DFT results

TiSe2 (P63/mmc) / r2SCAN+D3(BJ) / volumetric mass density: 5.145 g/cm³ / mean distance to the closest neighbouring atom: 2.567 angstrom / unit-cell parameter a: 3.483 angstrom / unit-cell edge length c: 12.65 angstrom / average nearest-neighbor distance at the 3-coordinate Se site: 2.567 angstrom; vs lab value: TiSe2 (hexagonal, P-3m1): density 5.26 g/cm³
Al₂K₂S₃Te (C2, No. 5) / HSE / calculated band-gap energy: 4.2 eV